Computed values

When Ba2TiRuO6 [C2/m] is calculated with MACE-MPA-0 (machine-learned potential), the shear modulus (Hill average) is 63.22 GPa, the Young's modulus (Hill average) is 164.6 GPa, the Poisson's ratio (Hill average) is 0.302, the longitudinal speed of sound in a polycrystal is 5.960 km/s, the transverse speed of sound in a polycrystal is 3.175 km/s and the elastic Debye temperature is 440.7 K.